ScNiCuZn (F-43m) | PET-OMat-S (machine-learned potential) | ΔEf: -0.32 eV per atom
HgCdZn2Se4 (Pmm2) | PET-OMat-S (machine-learned potential) | ΔEf: -0.54 eV per atom
AgHg2GaTe4 (I-42m) | HSE06 | ΔEf: -0.34 eV per atom
monoclinic CdBeSSe (Cm) | PET-OMat-S (machine-learned potential) | ΔEf: -0.66 eV per atom
cubic HfZr₃C₄ (Pm-3m) | rSCAN | ΔEf: -1.10 eV per atom
hexagonal MgAgZn (P-6m2) | LAK | ΔEf: -0.04 eV per atom
MgCdSe2 (R3m) | r2SCAN | ΔEf: -1.11 eV per atom
tetragonal CsRbCaCl₂Br₂ (I4mm) | mBEEF | ΔEf: -2.39 eV per atom
Ba2ZrSnO6 (Fm-3m) | r²SCAN+D3(BJ)-ATM | ΔEf: -3.11 eV per atom
Al2Se3 (I41md) | r²SCAN+SOC | ΔEf: -1.00 eV per atom; vs lab value: Al2Se3 (phase not stated): formation enthalpy = -129 kcal/mol (298 K)
rhombohedral Ti₄MoV₃C₄ (R3m) | SG4 | ΔEf: -0.52 eV per atom
trigonal Cd₆Zn₂Se₅Te₃ (P3m1) | PET-OMat-S+D3(BJ) (machine-learned potential) | ΔEf: -0.47 eV per atom
orthorhombic Cs₂Ag₂HfS₄ (C222) | rSCAN (remark: doubtful: it includes the strain energy of another functional's geometry) | ΔEf: -1.23 eV per atom
Ni2ZrTiO6 (R3) | optB88-vdW (remark: doubtful: it includes the strain energy of another functional's geometry) | ΔEf: -2.45 eV per atom
tetragonal Ni₈Al₃C (P422) | HSE06 | ΔEf: -0.01 eV per atom
monoclinic Rb₂TeBr₃Cl₃ (Cm) | rev-vdW-DF2 (remark: doubtful: it includes the strain energy of another functional's geometry) | ΔEf: -1.37 eV per atom